Simulation summary

| crystal | symmetry | theory | remark | max. long-lived d moment (PM state) [μB] | maximum equal-time d-shell moment [μB] |
|---|---|---|---|---|---|
| CrCu3 | Pm-3m, cubic | PBEsol+DMFT | not the ground state | 4.205 | 4.304 |